Calculations on LiGdAg2 in P4/mmm with PET-OMat-S (machine-learned potential) (remark: doubtful: the cell and its end members may not have kept one structure) yield a GdAg–LiAg mixing energy (Pm$\bar{3}$m endmembers as reference) of 97.49 meV per atom.